[r2SCAN+rVV10] H-covered InP(001)-2×2, neutral Te atom on P's site, one H per dimer, 1.39 nm² cell (remark: this method missed its lab check): segregation energy from the ninth atomic layer to the third atomic layer (negative if favourable) = -0.30 eV, segregation energy from the ninth atomic layer to the fifth atomic layer (negative if favourable) = -0.19 eV, segregation energy from the ninth atomic layer to the seventh atomic layer (negative if favourable) = -0.12 eV
[rev-vdW-DF2//r2SCAN+rVV10] clean GaAs(001) with the c(4×4)β reconstruction, neutral Si atom on Ga's site, 1.28 nm² simulation cell (remark: r2SCAN+rVV10 missed its lab check): segregation energy from the ninth atomic layer to the third atomic layer (negative if favourable) = -0.67 eV, segregation energy from the ninth atomic layer to the fifth atomic layer (negative if favourable) = -0.26 eV, segregation energy from the ninth atomic layer to the seventh atomic layer (negative if favourable) = -0.11 eV
[RPBE//r2SCAN+rVV10] clean GaAs(001) with the c(4×4)β reconstruction, neutral In atom on Ga's site, 1.28 nm² simulation cell (remark: r2SCAN+rVV10 missed its lab check): segregation energy from the ninth atomic layer to the third atomic layer (negative if favourable) = -0.22 eV, segregation energy from the ninth atomic layer to the fifth atomic layer (negative if favourable) = -0.03 eV, segregation energy from the ninth atomic layer to the seventh atomic layer (negative if favourable) = -0.03 eV